DFT results

With r2SCAN+U, we obtain for LiCo2O4 (C2/c) (element: Li) an average lithium binding energy Eb of 5.06 eV atom⁻¹, an average voltage for complete lithium deintercalation of 5.06 V, a relative volume increase over the lattice with all lithium extracted of 3.1 %, an E_hull of the fully Li-depleted phase (that phase excluded from the hull) of 227 meV per atom and a mean Li extraction potential from full to zero Li content of 5.06 V.

With r2SCAN+U, we obtain for triclinic Li3Co2(PO4)(P2O7) (#1) (element: Li) an average lithium binding energy Eb of 4.73 eV atom⁻¹, an average voltage for complete lithium deintercalation of 4.73 V, a relative volume increase over the lattice with all lithium extracted of 7.6 %, an E_hull of the fully Li-depleted phase (that phase excluded from the hull) of 99 meV per atom and a theoretical specific energy as a cathode material for lithium batteries of 933 Wh/kg.

With r2SCAN, we obtain for rhombohedral LiMn2AsO6 (#146) (element: Li) an average lithium binding energy Eb of 3.69 eV atom⁻¹, an average voltage for complete lithium deintercalation of 3.69 V, a relative volume increase over the lattice with all lithium extracted of 4.8 %, an E_hull of the fully Li-depleted phase (that phase excluded from the hull) of 78 meV per atom and a mean Li extraction potential from full to zero Li content of 3.69 V.

Calculations on LiCaNiF6 (C2/c) (element: Li) with r2SCAN yield an average lithium binding energy Eb of 5.60 eV atom⁻¹, an average voltage for complete lithium deintercalation of 5.60 V, a relative volume increase over the lattice with all lithium extracted of 2.0 %, an E_hull of the fully Li-depleted phase (that phase excluded from the hull) of 7 meV per atom and a mean Li extraction potential from full to zero Li content of 5.60 V.